DFT results

crystal & theory & energy relative to the initial configuration [eV] \\
\hline
Si: silicon with 3 Si added, in charge state +2, structure dcb061 & PBEsol & 1.97 \\